Calculated properties

TeO2(100) [P4_12_12]/MgS(100) [Fm-3m] heterojunction by r2SCAN+rVV10 with HSE06 band edges => valence band offset ΔEv (positive if lower in MgS) -1.07 eV, conduction band offset ΔEc (positive if lower in MgS) -0.780 eV
RbGeI3(110) [Pm-3m]/Ge(100) [Fd-3m] heterojunction, coincidence cell 4 by r2SCAN+rVV10 with HSE06 band edges => valence band offset ΔEv (positive if lower in Ge) -0.315 eV, conduction band offset ΔEc (positive if lower in Ge) -0.628 eV
AgInS2(110) [I-42d]/InI(111) [Cmcm] heterojunction by r2SCAN+rVV10 with HSE06 band edges => valence band offset ΔEv (positive if lower in InI) -0.817 eV, conduction band offset ΔEc (positive if lower in InI) -0.780 eV
PdF4(100) [Fdd2]/SiO2(101) [P4_12_12] heterojunction by r2SCAN+rVV10 with HSE06 band edges => valence band offset ΔEv (positive if lower in SiO2) -0.476 eV, conduction band offset ΔEc (positive if lower in SiO2) -5.08 eV